First-principles data

According to r²SCAN, TiSnSe2 in R-3m, no. 166 has a 3d orbital population per Ti atom (occupied states) of 2.8, an occupied Ti 3d band centre relative to EF of -2.88 eV, a 5s orbital population per Sn atom (occupied states) of 1.8, an occupied Sn 5s band centre relative to EF of -6.52 eV, a 5p orbital population per Sn atom (occupied states) of 2.0 and an occupied Sn 5p band centre relative to EF of -2.93 eV.
According to r²SCAN, Eu3VO6 in Cmc21, no. 36 has a 2p orbital population per O atom (occupied states) of 4.8 and an occupied O 2p band centre relative to EF of -4.89 eV.
According to r²SCAN, La2Ni4PdGe3 in P-4m2, no. 115 has a 5d orbital population per La atom (occupied states) of 2.2, an occupied La 5d band centre relative to EF of -2.76 eV, a 4f orbital population per La atom (occupied states) of 0.2, an occupied La 4f band centre relative to EF of -1.87 eV, a 3d orbital population per Ni atom (occupied states) of 8.9 and an occupied Ni 3d band centre relative to EF of -1.84 eV.
At the r²SCAN level, CaMg9Ag2 in I41/amd, no. 141 shows a 4d orbital population per Ag atom (occupied states) of 9.9 and an occupied Ag 4d band centre relative to EF of -5.29 eV.
According to r²SCAN, CaPd3Sn in Cmcm, no. 63 has a 4d orbital population per Pd atom (occupied states) of 9.4, an occupied Pd 4d band centre relative to EF of -2.95 eV, a 5s orbital population per Sn atom (occupied states) of 1.5, an occupied Sn 5s band centre relative to EF of -7.80 eV, a 5p orbital population per Sn atom (occupied states) of 2.8 and an occupied Sn 5p band centre relative to EF of -3.43 eV.
According to r²SCAN, Sc2Ru6BC in Fm-3m, no. 225 has a 2p orbital population per C atom (occupied states) of 3.1 and an occupied C 2p band centre relative to EF of -5.42 eV.
At the r²SCAN level, PdZn2Al6 in Immm, no. 71 shows a 4d orbital population per Pd atom (occupied states) of 9.3, an occupied Pd 4d band centre relative to EF of -4.67 eV, a 3d orbital population per Zn atom (occupied states) of 9.9, an occupied Zn 3d band centre relative to EF of -8.20 eV, a 3p orbital population per Al atom (occupied states) of 2.3 and an occupied Al 3p band centre relative to EF of -3.64 eV.
According to r2SCAN+rVV10, C8H7N3O2 in P-1, no. 2 has a 2p orbital population per N atom (occupied states) of 3.2 and an occupied N 2p band centre relative to the VBM of -4.26 eV.
At the r²SCAN level, SrCaLaSbO6 in P-1, no. 2 shows a 5d orbital population per La atom (occupied states) of 1.2, an occupied La 5d band centre relative to the VBM of -2.28 eV, a 4f orbital population per La atom (occupied states) of 0.3, an occupied La 4f band centre relative to the VBM of -1.24 eV, a 5s orbital population per Sb atom (occupied states) of 0.7 and an occupied Sb 5s band centre relative to the VBM of -6.99 eV.
According to r²SCAN, Ta14WMo in P4/mmm, no. 123 has a 5d orbital population per Ta atom (occupied states) of 4.0, an occupied Ta 5d band centre relative to EF of -1.78 eV, a 5d orbital population per W atom (occupied states) of 5.0, an occupied W 5d band centre relative to EF of -1.97 eV, a 4d orbital population per Mo atom (occupied states) of 5.3 and an occupied Mo 4d band centre relative to EF of -1.92 eV.
According to r²SCAN, CuAu14Al in Amm2, no. 38 has a 3d orbital population per Cu atom (occupied states) of 9.8, an occupied Cu 3d band centre relative to EF of -2.55 eV, a 5d orbital population per Au atom (occupied states) of 9.7, an occupied Au 5d band centre relative to EF of -4.48 eV, a 3p orbital population per Al atom (occupied states) of 2.5 and an occupied Al 3p band centre relative to EF of -4.54 eV.
According to r²SCAN, FeRh4Ga5 in P4/mmm has a 3d orbital population per Fe atom (occupied states) of 6.8, an occupied Fe 3d band centre relative to EF of -2.49 eV, a 4d orbital population per Rh atom (occupied states) of 8.4, an occupied Rh 4d band centre relative to EF of -3.15 eV, a 4s orbital population per Ga atom (occupied states) of 1.0 and an occupied Ga 4s band centre relative to EF of -8.10 eV.
At the r²SCAN level, Hf2Ti4N3S3 in C2/c, no. 15 shows a 5d orbital population per Hf atom (occupied states) of 2.6, an occupied Hf 5d band centre relative to EF of -4.38 eV, a 3d orbital population per Ti atom (occupied states) of 2.7, an occupied Ti 3d band centre relative to EF of -2.92 eV, a 2p orbital population per N atom (occupied states) of 4.1 and an occupied N 2p band centre relative to EF of -5.81 eV.
At the r²SCAN level, In2Ga in I4/mcm shows a 4p orbital population per Ga atom (occupied states) of 2.0 and an occupied Ga 4p band centre relative to EF of -3.95 eV.
According to r²SCAN, HfZr2Ni2Pd2As4 in Pm has a 4d orbital population per Pd atom (occupied states) of 9.2, an occupied Pd 4d band centre relative to EF of -3.69 eV, a 4s orbital population per As atom (occupied states) of 1.5, an occupied As 4s band centre relative to EF of -12.21 eV, a 4p orbital population per As atom (occupied states) of 3.8 and an occupied As 4p band centre relative to EF of -4.32 eV.
According to r²SCAN, brookite (titanium dioxide) has a 3d orbital population per Ti atom (occupied states) of 1.9, an occupied Ti 3d band centre relative to the VBM of -3.33 eV, a 2p orbital population per O atom (occupied states) of 4.9 and an occupied O 2p band centre relative to the VBM of -2.46 eV.
At the r²SCAN level, Y3CrAl3Ge2 in P-62m, no. 189 shows a 4s orbital population per Ge atom (occupied states) of 1.3, an occupied Ge 4s band centre relative to EF of -9.08 eV, a 4p orbital population per Ge atom (occupied states) of 3.1 and an occupied Ge 4p band centre relative to EF of -2.94 eV.
At the r²SCAN level, CaYbNBr in R3m, no. 160 shows a 5d orbital population per Yb atom (occupied states) of 1.2, an occupied Yb 5d band centre relative to the VBM of -3.95 eV, a 4f orbital population per Yb atom (occupied states) of 13.8, an occupied Yb 4f band centre relative to the VBM of -0.12 eV, a 2p orbital population per N atom (occupied states) of 4.5 and an occupied N 2p band centre relative to the VBM of -3.23 eV.
At the r²SCAN level, MnRuIr6 in P-6m2, no. 187 shows a 3d orbital population per Mn atom (occupied states) of 5.6, an occupied Mn 3d band centre relative to EF of -2.91 eV, a 4d orbital population per Ru atom (occupied states) of 7.2, an occupied Ru 4d band centre relative to EF of -3.66 eV, a 5d orbital population per Ir atom (occupied states) of 7.9 and an occupied Ir 5d band centre relative to EF of -3.91 eV.
According to r2SCAN+rVV10, C16H11N2OP in P-1, no. 2 has a 2p orbital population per C atom (occupied states) of 2.9, an occupied C 2p band centre relative to the VBM of -4.41 eV, a 1s orbital population per H atom (occupied states) of 0.7, an occupied H 1s band centre relative to the VBM of -5.40 eV, a 3p orbital population per P atom (occupied states) of 1.9 and an occupied P 3p band centre relative to the VBM of -5.05 eV.
At the r²SCAN level, RhZn2 in Fddd, no. 70 shows a 4d orbital population per Rh atom (occupied states) of 8.8, an occupied Rh 4d band centre relative to EF of -2.05 eV, a 3d orbital population per Zn atom (occupied states) of 10 and an occupied Zn 3d band centre relative to EF of -7.16 eV.
According to r²SCAN, Pd3Zn in Pm-3m, no. 221 has a 4d orbital population per Pd atom (occupied states) of 9.4, an occupied Pd 4d band centre relative to EF of -2.64 eV, a 3d orbital population per Zn atom (occupied states) of 10 and an occupied Zn 3d band centre relative to EF of -7.02 eV.
At the r2SCAN+rVV10 level, C14H10BrNS in P-1, no. 2 shows a 3p orbital population per S atom (occupied states) of 3.9, an occupied S 3p band centre relative to the VBM of -3.27 eV, a 4p orbital population per Br atom (occupied states) of 5.0 and an occupied Br 4p band centre relative to the VBM of -2.30 eV.
According to r²SCAN, Cu12Zn3Ge in P4/mmm, no. 123 has a 3d orbital population per Cu atom (occupied states) of 9.8, an occupied Cu 3d band centre relative to EF of -3.29 eV, a 3d orbital population per Zn atom (occupied states) of 10, an occupied Zn 3d band centre relative to EF of -7.74 eV, a 4s orbital population per Ge atom (occupied states) of 1.6 and an occupied Ge 4s band centre relative to EF of -9.12 eV.